Computed values

* m-ZrO2, La_Zr-H_i complex, charge +1, spin 1/2, about C1 symmetry, nucleus: Zr with 7 O at 2.01 to 2.37 Å, 2.13 Å from the atom with the most spin: r2SCAN on HSE06 geometries (remark: a lower, rearranged state exists; the isotropic part is numerically unsure by about 3 MHz; the isotropic part lacks core polarization; in a test radical the isotropic part was over 25% off the all-electron value) ⁹¹Zr isotropic hyperfine coupling constant 11.7 MHz
* zircon-type ZrSiO4, N_O-N_O complex, charge -1, spin 1/2, about C1 symmetry, nucleus: Zr with 2 N at 2.04 to 2.26 Å and 6 O at 2.17 to 2.38 Å, 2.26 Å from the atom with the most spin: HSE (remark: this charge is never the stable one; the isotropic part is numerically unsure by about 3 MHz; the isotropic part lacks core polarization) ⁹¹Zr isotropic hyperfine coupling constant 10.3 MHz
* HfZrO4 (Pc), Rh on Hf's site, polar orthorhombic phase, Hf and Zr in alternate (001) planes, charge +1, spin 1, about C1 symmetry, nucleus: Zr with 7 O at 2.06 to 2.28 Å, 3.64 Å from the atom with the most spin: DD-PBE0 on HSE06 geometries (remark: hardly checked against measurements for such a metal; the isotropic part is numerically unsure by about 3 MHz; the isotropic part lacks core polarization) ⁹¹Zr isotropic hyperfine coupling constant -4.94 MHz
* 2H-AlN, Ga_Al-Zr_Al complex, charge 0, spin 1/2, about Cs symmetry, nucleus: Zr with 5 N at 2.06 to 2.72 Å, part of the defect and with the most spin: HSE (remark: hardly checked against measurements for such a metal; much of the isotropic part may be the PAW potential's error; the isotropic part is numerically unsure by about 3 MHz; the orbital term is left out, and may be large; the isotropic part lacks core polarization) ⁹¹Zr isotropic hyperfine coupling constant 86.5 MHz